Calculated properties

hybrid DFT (HSE06) predicts that Ge on B's site in h-BN in P63/mmc (remark: The perfect crystal gains by a distortion that a defect or a carrier set off in another calculation, so it is probably unstable at 0 K, and these numbers are for the undistorted form) has a (0/+) CTL above the VBM of 2.09 eV, a (0/+) CTL below the CBM of 2.79 eV, a (−/0) CTL above the VBM of 2.80 eV and a (−/0) CTL below the CBM of 2.07 eV.
hybrid DFT (HSE06) predicts that H_i in CaFe2O4-type SrY2O4 has a (−/+) CTL above the VBM of 3.58 eV and a (−/+) CTL below the CBM of 1.76 eV.
hybrid DFT (HSE06) gives the (110) surface of BaCu2SnSeS3 in P1 (ending in S over S and Cu, from the bulk band edges) an ionization potential of 5.92 eV.
DFT (r2SCAN) predicts that a hexagonal Sc2Ni3Si(0001) slab in P63/mmc, #194 (half a plane of Sc termination above Si and, on the other side, half a plane of Sc termination above 3 Ni) has an avg. surface energy γs of 2.03 J/m2 and a half the trace of the mean surface stress tensor (tensile positive) of 2.0 N/m.